Simulation summary

| Crystal | System | Theory | Remark | Result |
|---|---|---|---|---|
| β-Si3N4(0001) with 6.0 OH and 6.0 NH per nm² | etch step (*N)2(*NH)SiF + HF(g) + HF(g) → (*N)(*NH)SiF2 + *NH + HF(g) (HF breaking the Si-N back bond (to *N), with a second HF as the proton's relay), 1.50 nm² cell | transition-state theory on HSE06-D3(BJ)//r2SCAN+rVV10 | r2SCAN+rVV10 missed its lab check on barriers; the surface is metastable, as it has a lower form | base-10 logarithm of the first-order rate constant in s⁻¹ for reaction of the adsorbed reactant at 25 °C -10.7; base-10 logarithm of the first-order rate constant in s⁻¹ for reaction of the adsorbed reactant at 250 °C -1.0; base-10 logarithm of the first-order rate constant in s⁻¹ for reaction of the adsorbed reactant at 600 °C 4.0 |
| α-cristobalite SiO2(101) with 4.9 single silanols per nm² | etch step (*O)3Si(CH3) + HF(g) + H2O(g) → (*O)3SiF + CH4(g) + H2O(g) (HF replacing CH3, with H2O as the proton's relay), 1.63 nm² cell | transition-state theory on HSE06-D3(BJ)//r2SCAN+rVV10 with a ωB97M-V cluster correction | r2SCAN+rVV10 missed its lab check on barriers; a higher saddle may lie on the way; a lower path may exist; other bonds change too | base-10 logarithm of the first-order rate constant in s⁻¹ for reaction of the adsorbed reactant at 25 °C -25.1; base-10 logarithm of the first-order rate constant in s⁻¹ for reaction of the adsorbed reactant at 250 °C -9.3; base-10 logarithm of the first-order rate constant in s⁻¹ for reaction of the adsorbed reactant at 600 °C -1.0 |
| Ge(001)-(2×1) with all other surface sites capped by H | reaction PHC(CH3)3* → PH2* + CH2C(CH3)2(g) (β-hydride elimination; the group's β H atom goes to the P atom that bore the alkyl) at the two atoms of one dimer (Ge-PHC(CH3)3 and Ge-H), A = 2.56 nm² per surface cell | transition-state theory on RPBE//r2SCAN+rVV10 | not checked against measurements; a lower path may exist; its electronic state is in doubt | log10 k (k in s⁻¹) at 300 °C -2.6; log10 k (k in s⁻¹) at 400 °C 0.0; log10 k (k in s⁻¹) at 500 °C 2.0 |